DFT results

ZrHf2CN in R3m, no. 160, boron incorporated on the nitrogen sublattice, 1 out of 7 by DFT-PBE -> substitution energy 2.3 eV